| formula | case | method | remark | defect level (+1/-1) above the valence band edge of monolayer MoS<sub>2</sub> [eV] |
|---|---|---|---|---|
| Hf2=O• dangling bond near the a-HfO<sub>2</sub>/1L MoS<sub>2</sub> interface | within non-crystalline HfO<sub>2</sub>, 1.5 Å from interface no. 2 | TASK | one site in one model; the same calculation in HSE06 missed its lab check | 0.12 |